{"compound": "Ca₂MgCrO₆", "space_group": "I4/m", "method": "r2SCAN meta-GGA", "electron effective mass [m₀]": 1.15}
{"compound": "CuInAl3GaO8", "space_group": "R3m", "system": "-0.5% biaxial strain in the (0001) plane", "method": "HSE06 hybrid DFT", "lattice strain Δd/d0 of the (0001) planes [%]": 0.358}
{"compound": "Sr₂SbCl", "space_group": "R3̄m", "method": "DFT (PBEsol)", "formation enthalpy [eV per atom]": -1.55}
{"compound": "YBiO₂I₂", "space_group": "P4mm", "method": "evGW@r2SCAN", "calculated VBM–CBM gap [eV]": 3.49}
{"compound": "BiAlSb₂S₆", "space_group": "R3m", "method": "SevenNet-l3i5+D3(BJ) (machine-learned potential)", "remark": "without LO-TO splitting", "highest optical phonon frequency at Γ [1/cm]": 390}
{"compound": "Ge2Si", "space_group": "I-4m2", "method": "r2SCAN meta-GGA", "V/N [Å3/atom]": 21.8}
{"compound": "TiNbMoCu", "space_group": "F4̄3m", "system": "(001) plane strained biaxially by +0.5%", "method": "HSE06 hybrid DFT", "remark": "without LO-TO splitting", "highest optical phonon frequency at Γ [1/cm]": 239}
{"compound": "InAl3P2As2", "space_group": "Amm2", "method": "HSE06 hybrid DFT", "calculated minimum vertical band gap [eV]": 1.939}
{"compound": "Ba₂AuP", "space_group": "Fm3̄m", "method": "SOGGA11", "remark": "without LO-TO splitting", "highest optical phonon frequency at Γ [1/cm]": 110}
{"compound": "Zn2Ge2PAs3", "space_group": "C2", "method": "DFT (PBEsol)", "electron effective mass [m₀]": 0.04}
{"compound": "La₆InAgZn₄", "space_group": "I4/mmm", "system": "uniaxially strained by -2.4% along [001]", "method": "DFT (PBEsol)", "calculated VBM–CBM gap [eV]": 0.00}
{"compound": "BaCaOS", "space_group": "P63mc", "method": "SevenNet-l3i5 (machine-learned potential)", "shear modulus (VRH average) [GPa]": 16.56, "polycrystalline Young's modulus (Hill) [GPa]": 44.37, "C11 [GPa]": 67.23, "C12 [GPa]": 31.71, "C13 [GPa]": 38.64, "C33 [GPa]": 63.25}
{"compound": "In₄Te₃N", "space_group": "Pm3̄m", "method": "DFT (PBEsol)", "bulk elastic modulus [GPa]": 54}
{"compound": "Mo3W3Pt2", "space_group": "R32", "method": "r2SCAN meta-GGA", "remark": "without LO-TO splitting", "highest optical phonon frequency at Γ [1/cm]": 253}
{"compound": "Hf₂NbIn", "space_group": "P4/mmm", "method": "vdW-DF-cx", "DOS within ~0.2 eV of EF [states/eV per atom]": 0.927}
{"compound": "Sn₂Si₃Ge₃", "space_group": "Pm", "system": "uniaxially strained by -1% along [001]", "method": "HSE06 hybrid DFT", "calculated minimum vertical band gap [eV]": 0.687}
{"compound": "ZrVCu₂Ge₄", "space_group": "P4mm", "system": "in the unit cell of NbVCu₂Ge₄", "method": "HSE12", "calculated VBM–CBM gap [eV]": 0.00}
{"compound": "Sn₁₃C", "space_group": "I4̄m2", "method": "PET-OMat-S (machine-learned potential)", "formation enthalpy [eV per atom]": 0.25}
{"compound": "Al₂PSb", "space_group": "R3m", "system": "in the unit cell of Ga₂PSb", "method": "MACE-MPA-0+D3(BJ) (machine-learned potential)", "remark": "without LO-TO splitting", "highest optical phonon frequency at Γ [1/cm]": 430}
{"compound": "Lu3C", "space_group": "Immm", "method": "r2SCAN meta-GGA", "wavenumber of the lowest-lying optical phonon at the Brillouin zone centre (negative if imaginary) [1/cm]": 90.62}
{"compound": "WCo₂", "space_group": "Immm", "method": "WC", "DOS within ~0.2 eV of EF [states/eV per atom]": 1.290, "Fermi-surface average of vF [10⁵ m/s]": 2.543, "spin polarization near the Fermi level [%]": -27.27, "largest single-site spin moment (m_max) [μ_B]": 0.439}
{"compound": "CuAlTe₂", "space_group": "I4̄2d", "system": "P = 1 GPa", "method": "DFT (PBEsol)", "remark": "without LO-TO splitting", "highest optical phonon frequency at Γ [1/cm]": 323}
{"compound": "SnGe", "space_group": "P3m1", "system": "(112̄0) plane strained biaxially by +1.5%", "method": "r2SCAN meta-GGA", "strain energy [meV per atom]": 4.948, "average in-plane normal stress (+ tensile, − compressive) [GPa]": 1.766}
{"compound": "SrCaAs2", "space_group": "P-6m2", "method": "PET-MAD-S 1.6+D3(BJ) (machine-learned potential)", "highest Γ-point phonon frequency of the simulation cell [1/cm]": 235.2}
{"compound": "AuAsTe", "space_group": "Cm", "method": "optB88-vdW", "formation enthalpy [eV per atom]": -0.02}
{"compound": "YRhPO", "space_group": "P4/nmm", "method": "rMS-RPBEl", "calculated VBM–CBM gap [eV]": 0.00}
{"compound": "HgZn3Se2Te2", "space_group": "P3m1", "system": "+3% uniaxial strain along [11-20]", "method": "Stillinger-Weber (force field)", "V/N [Å3/atom]": 26.8}
{"compound": "Ge₂ZrTiO₈", "space_group": "Imm2", "method": "DFT (PBEsol)", "remark": "without LO-TO splitting", "highest optical phonon frequency at Γ [1/cm]": 815}
{"compound": "KCuCl2", "space_group": "I-42d", "system": "+1.5% biaxial strain in the (001) plane", "method": "r2SCAN meta-GGA", "remark": "without LO-TO splitting", "highest optical phonon frequency at Γ [1/cm]": 258}
{"compound": "Zn₈S₃SeTe₄", "space_group": "P3m1", "method": "LC-ωPBE", "calculated VBM–CBM gap [eV]": 5.96}
{"compound": "GaAl₂As₂Sb", "space_group": "I4̄m2", "method": "PET-OMAD-S (machine-learned potential)", "remark": "without LO-TO splitting", "highest optical phonon frequency at Γ [1/cm]": 354}
{"compound": "CoSb₃ skutterudite", "system": "P = 1 GPa", "method": "DFT (PBEsol)", "remark": "without LO-TO splitting", "highest optical phonon frequency at Γ [1/cm]": 281, "experiment": "CoSb3 (skutterudite, Im-3) at ambient pressure: highest zone-centre phonon 275 cm⁻¹ (highest infrared-active F_u mode, far-infrared spectroscopy)"}